First-principles data

[r²SCAN] La2Zn5Al3 (P-4m2), at 1.5 GPa: volume = 19.5 Å³ per atom